## bare Co(0001), ordered monolayer of the amine C6H7N (R-NH2 → RNH2*, R = phenyl), 4.76 molecules per nm², 2 per cell
rev-vdW-DF2 results
remark: not checked against measurements; uncertain by about 0.2 μB
change in the ferromagnetic slab's spin magnetic moment on monolayer formation: -0.2 μB per molecule

## unmodified nickel (111), ordered monolayer of the thiol C4H10S (R-SH → RS* + ½ H2, R = butyl), packing density 4.81 molecules/nm², 1 per supercell
rev-vdW-DF2 results
remark: not checked against measurements; uncertain by about 0.2 μB
change in the ferromagnetic slab's spin magnetic moment on monolayer formation: -0.5 μB per molecule